- ordered Mg$_{0.5}$Cd$_{0.5}$PbO$_2$ in No. 107, (001)-plane biaxial strain: +1.6%, cell clamped out of plane: r²SCAN+rVV10 hole mass (harmonic mean over directions) 1.021 m_e, energy relative to the unstrained cell 4.639 meV/atom, mean in-plane stress, positive in tension 2.562 GPa
- ZnLiPTe$_4$ in No. 82: PBEsol volume 30.1 Å³/atom
- Ge3C in P3m1, +0.8% biaxial strain in the (0001) plane: PBE (remark: doubtful) mean Fermi velocity 4.263 10⁵ m/s
- ordered Pd$_2$Ge$_{0.5}$Si$_{0.5}$ in No. 12, (001)-plane biaxial strain: -3.6%, cell clamped out of plane: MACE-MPA-0 (machine-learned potential) (remark: doubtful) energy relative to the unstrained cell 42.49 meV/atom, mean in-plane stress, positive in tension -12.88 GPa